Calculated properties

PdAu2Cu3Sn6 (space group R3) by TPSS (remark: doubtful: it includes the strain energy of another functional's geometry) → energy of mixing from AuCuSn2 and PdCuSn2 in the R3 structure -11.02 meV/atom